Calculated properties

When Sn3CdS4 (P-43m) is calculated with GGA-PBEsol, the imaginary refractive index (193 nm) is 2.043.